- rutile-phase TiO2 containing 2 Al in place of Ti and 1 vacant O site per 16 formula units, lowest arrangement found, (110) film strained 50% of the way to the lattice of RuO2, space group Cm: r2SCAN+rVV10 (remark: not checked against measurements; the rutile cell can't hold a distortion that may lower it; for one orientation of the dopants) mean Al–X distance (X = bonded atom) 1.910 Å, shortest Al–X bond (X = any bonded atom) 1.887 Å, effective CN of Al atoms 6, maximum aluminum offset with respect to its site in the ideal structure 0.07 Å, mean Ti–X distance (X = bonded atom) 1.939 Å, shortest Ti–X bond (X = any bonded atom) 1.760 Å
- rutile-phase TiO2 containing 2 Al in place of Ti and 1 vacant O site per 8 formula units, lowest arrangement found, (110) film at -1% biaxial strain, space group Cm: r2SCAN+rVV10 (remark: not checked against measurements) mean Al–X distance (X = bonded atom) 1.864 Å, shortest Al–X bond (X = any bonded atom) 1.778 Å, effective CN of Al atoms 5.5, maximum aluminum offset with respect to its site in the ideal structure 0.28 Å, mean Ti–X distance (X = bonded atom) 1.916 Å, shortest Ti–X bond (X = any bonded atom) 1.743 Å
- TiO2:Al,Ta (α-PbO2 type, 1 Al_Ti + 1 Ta_Ti per 16 f.u.), lowest arrangement found, stress-free, space group P1: r2SCAN+rVV10 (remark: not checked against measurements; the α-PbO2-type cell's phonons weren't tested) mean Al–X distance (X = bonded atom) 1.916 Å, effective CN of Al atoms 5.9, mean Ti–X distance (X = bonded atom) 1.940 Å, effective CN of Ti atoms 5.5, mean Ta–X distance (X = bonded atom) 1.968 Å, effective CN of Ta atoms 5.7
- (11-20)-plane 180° domain wall of wz-Al0.750Ga0.250N, the armchair inversion boundary, one random arrangement of 240 sites: r2SCAN+rVV10 mean Al bond length inside a domain 1.891 Å, mean Ga bond length inside a domain 1.940 Å, d_mean(Al) at the domain wall 1.884 Å, d_mean(Ga) at the domain wall 1.934 Å